With r2SCAN on HSE06 geometries, we obtain for ruthenium at the gallium position in 3C-GaP (charge -1, spin 1, about C3v symmetry, nucleus: P with 4 Ga at 2.36 to 2.38 Å, 5.98 Å from the atom with the most spin, mean of 3 alike) (remark: the ground state is unsure) a Voronoi atomic spin population ρ of 0.008 electrons.